Simulation summary

When the Σ99 (771)[1-10] symmetric tilt grain boundary in fcc Cu (pulled along its normal at 0 K with the lateral lattice held, 66-site bicrystal 2.5 Å across at its narrowest with boundaries 12 Å apart, 450 eV cutoff) is calculated with DFT (r2SCAN) (remark: not checked against measurements; a lower structure of the boundary exists), the last normal stress before it first gives way is 9.7 GPa.